Crystal  Symmetry  Functional  Total magnetic moment per atom [μB per atom]
BaSeCl₆  R3̄m  r2SCAN+rVV10  0.00